According to DD-RSH-CAM, a $\mathrm{F_{O}}$ center in α-quartz SiO$_2$ (remark: the host's gap may be too wide; this method missed its lab check) has a transition level above valence band (+1/-1) of 7.46 eV and a transition level below conduction band (+1/-1) of 3.46 eV. According to DFT-r2SCAN, Cl at the Σ5 (310)[001] symmetric tilt grain boundary in fcc Rh (one solute atom per 0.91 nm²) (remark: only its sign was checked against measurements) has a Rice-Wang change in the work of separation per solute atom (negative if embrittling) (solute left where the cleavage finds it) of -3.67 eV and a change in the work of separation per area (solute left where the cleavage finds it) of -0.64 J/m². At the r²SCAN+rVV10 level, the reaction C6H6N* + H* → aniline at a full inhibitor layer of aniline (bound by aniline + OH* → C6H6N* + H2O; 4.2 per nm²) on amorphous HfO$_2$ surface with an OH density of 6.7 nm⁻² (in-plane cell area 1.19 nm²) (remark: this method missed its lab check on layers' densities and losses; a higher saddle may lie on the way; an unconfirmed saddle; one patch of a glass that a learned potential made) shows an activation barrier of 0.67 eV. At the PBE0-D3(BJ)/SMD//B3LYP-D4 with no outer waters level, the solution-phase equilibrium C$_2$O$_4$²⁻ + [Cd(H$_2$O)$_7$]²⁺ ⇌ [Cd(C$_2$O$_4$)(H$_2$O)$_4$]⁰ + 3 H$_2$O (solvent: water) (ligand, in any protonation state: oxalate) (remark: the same calculation in ωB97M-V/SMD missed its lab check; the method's mean absolute error on like measurements is 8.8 log units) shows a log10 of the binding constant at 25 °C of 12.7. According to LAK on r²SCAN geometries, an In atom (neighbours O at 2.10, 2.13, 2.13, 2.20, 2.26 and 2.34 Å; nearest metal Zn at 3.07 Å; 4.94 Å from the defect) at an O vacancy (charge +1; the missing O was bonded to 1 In and 2 Zn; nearest metals Zn at 1.8 Å, In at 1.8 Å, Zn at 1.9 Å, Ga at 3.5 Å and Ga at 3.7 Å) in amorphous In-Ga-Zn oxide (In:Ga:Zn = 1:2:1) (remark: not checked against measurements; a learned potential made the glass; the isotropic part lacks core polarization; this form is never the stable one in HSE06) has an isotropic ¹¹⁵In hyperfine coupling of 47.7 MHz, a principal ¹¹⁵In hyperfine value (smallest in size) of 46.4 MHz, a principal ¹¹⁵In hyperfine value (middle in size) of 46.5 MHz and a principal ¹¹⁵In hyperfine value (largest in size) of 50.1 MHz. According to r²SCAN ΔSCF, a Ga atom (with a share of the trapped electrons; neighbours O at 1.90, 1.98 and 1.98 Å; nearest metal Ga at 2.58 Å; 1.62 Å from the defect) at an O vacancy (charge 0; the missing O was bonded to 2 Ga and 1 Zn; nearest metals Ga at 1.6 Å, Ga at 1.8 Å, Zn at 2.5 Å, Ga at 3.0 Å and Ga at 3.3 Å) in amorphous oxide of Ga and Zn in the atomic ratio 5:1 (remark: not checked against measurements; a learned potential made the glass) has a core-level Ga 2p binding-energy shift (relative to its element's mean in the defect-free film) of -0.20 eV. According to r²SCAN with HSE06 band edges, a $\mathrm{C_{O}}$ center in tetragonal ZrO$_2$ (atoms exchanged with reservoirs of the pure elements) (remark: an unsure finite-size correction; not checked against measurements) has a formation energy with Fermi level in mid gap of 5.26 eV and a most stable charge with Fermi level in mid gap of 6 e. According to PBE0-D3(BJ)//ωB97X-D3(BJ), the gas-phase dissociative ionization e⁻ + BMe2(O2CH) → BMe2⁺ + O2CH + 2 e⁻ (remark: not checked against measurements) has a thermochemical threshold energy at 0 K of 11.54 eV.